Computed values

Mg2Mn3O8 (#186); PBEsol+SOC; highest spin magnetic moment among all atomic sites: 2.738 μB; magnitude of the largest atomic orbital magnetic moment: 0.020 μB
ordered PbSe0.8Te0.2 (#166), +2% biaxial strain in the (0001) plane; r²SCAN; elastic strain energy: 5.276 meV per atom; average in-plane stress (tensile positive): 1.363 GPa
MgNbZnNi (F-43m); r²SCAN; electron-phonon mass enhancement parameter λ: 0.680; electronic mean free path ℓ at 300 K: 2.438 nm
CsPbIrH6 (#156), on the lattice of RbPbIrH6; DFT-LDA (remark: without LO-TO splitting); maximum zone-center phonon frequency (no LO-TO splitting): 2077 cm-1